Simulation summary

clean Ir(111), Ir atom (bonded to 5 C, and to 3 Ir of the surface) of intact adsorbed (1,5-cyclooctadiene)(ethylcyclopentadienyl)iridium, at a coverage of 0.63/nm² | r²SCAN+rVV10 (remark: partly dissociated, with a bond stretched by over 18%) | length of the shortest iridium–carbon bond 2.10 angstrom | maximum bond distance r_max(Ir–C) 2.39 angstrom | shortest bond length Ir-Ir (to the surface) 2.63 Å | longest bond length Ir-Ir (to the surface) 2.89 Å | height above the topmost non-hydrogen atom of the adsorbate-free surface 2.3 angstrom